Calculated properties

r2SCAN predicts that Ag2CdGeTe3S (P1) (P1 order with 50% unlike pairs) has a formation energy per atom of -0.25 eV atom⁻¹.